Crystal  Symmetry  Case  Method  Remark  E_surf [J/m2]  experimental value
K2PdH4  I4/mmm  (3 0 1) surface  r2SCAN+rVV10  -  0.30  -
Ra2Pt2H  P-6m2  (11-20) surface  r2SCAN  -  0.55  -
BiBr3  C2/m  (11-2) surface  optB86b-vdW  -  0.23  -
Hf3Mo  Fm-3m  (311) surface, another cut  r2SCAN+rVV10  -  2.26  -
ScPS4  P-1  (0 0 1) surface  r2SCAN+rVV10  -  0.13  -
InCl  Cmcm  (1 3 1) surface  r2SCAN+rVV10  perhaps lowered by a distortion  0.18  -
LuRh2Sb  Fm-3m  (1 1 0) surface  r2SCAN  -  0.94  -
Hf3Be4H  Imm2  (0 0 1) surface, another cut  r2SCAN  -  1.98  -
RbSiHS  P21/m  (001) surface  r2SCAN+rVV10  -  0.20  -
Sr2Pt2Cd  Immm  (0 0 1) surface  PBE  -  0.64  -
Sr2PdAs  Pmmn  (001) surface  r2SCAN  -  0.47  -
AlMo6S8  P1  (1 -1 0) surface  r2SCAN  -  0.53  -
YThH4  P4/mmm  (1 0 1) surface  r2SCAN+rVV10  -  1.20  -
Ni5GaSb3  P-6m2  (10-13) surface, no spin  r2SCAN  -  1.28  -
Li2Ir  P6/mmm  (21-30) surface  PBE  -  1.01  -
RaHfS3  Pm-3m  (210) surface  r2SCAN+rVV10  -  0.89  -
Cd2SF2  P-3m1  (0001) surface  r2SCAN+rVV10  -  0.68  -
BaCuBi  P63/mmc  (10-12) surface  r2SCAN  -  0.58  -
Tc3As7  Im-3m  (211) surface  r2SCAN  -  0.77  -
LaPt3  Pm-3m  (2 2 1) surface, another cut  r2SCAN+rVV10  -  1.75  -
Rb4Bi5Te10  R-3m  (0001) surface  r2SCAN  -  0.11  -
AgHg  Pmma  (0 1 1) surface  r2SCAN  -  0.50  -
Zr3SnB  Pm-3m  (210) surface  r2SCAN+rVV10  -  2.07  -
LiBa2I5  I4/mcm  (1 1 0) surface  r2SCAN+rVV10  -  0.26  -
CoBe3  Pm-3m  (2 2 1) surface, no spin  PBE  -  2.27  -
Pd3Bi2S2  I213  (1 0 0) surface  r2SCAN  -  0.64  -
C15 SrIr2  -  (3 1 1) surface  PBE  -  1.33  -
CsPt2Au  R-3m  (0001) surface, another cut  r2SCAN  -  0.67  -
V  Im-3m  (310) surface  r2SCAN  -  2.69  V (bcc, Im-3m): mean surface energy 2.5 J/m²
CdSb2O6  P-31c  (10-10) surface  r2SCAN+rVV10  -  1.69  -
KPdAs  P4/nmm  (0 0 1) surface  r2SCAN+rVV10  -  0.23  -
Ba2Si  Pnma  (0 1 1) surface  PBE  -  0.44  -